Calculated properties

Task: estimate the MS2 result for Nb₆CoCu [Pm-3, #200].
Answer: volume 16.4 Å^3/atom

Task: estimate the PBE result for SnZr₂N₄ [Imma, #74].
Answer: ρ 6.151 g/cm³, ⟨d_NN⟩ 2.128 Å, unit cell dimension a 6.405 Å, b lattice parameter 6.517 Å, c 9.241 Å and avg. 1NN shell distance (Zr site) 2.175 Å

Task: estimate the revTPSS result for Pt₂AgCu₅ [Cmmm, #65] (+1.5% isotropic strain within the (010) plane).
Answer: calculated electronic band gap 0.00 eV

Q: What does PBE0 give for GaAlNP [R3m, #160]?
A: The calculated minimum direct band gap is 0.896 eV.

Q: What does PET-OMat-S (machine-learned potential) give for TiSiO4 [P-6m2]?
A: The volume is 20.9 Å^3/atom.

Task: estimate the EAM (force field) result for Co₁₀Pt₅Ni [Pm, #6].
Answer: softest optical mode frequency at q = 0 (negative if unstable) 65.84 1/cm

Task: estimate the PBE+D3(BJ) result for MoReS₂Se₂ [Cm, #8].
Answer: unit cell dimension a 12.45 Å, b lattice parameter 3.164 Å, c 5.633 Å, ρ 7.639 g/cm³, ⟨d_NN⟩ 2.423 Å and conventional unit-cell parameter β 99.05 degrees

Q: What does SevenNet-l3i5 (machine-learned potential) give for ScInO₃ [I4/mcm, #140]?
A: The softest optical mode frequency at q = 0 (negative if unstable) is -338.8 1/cm.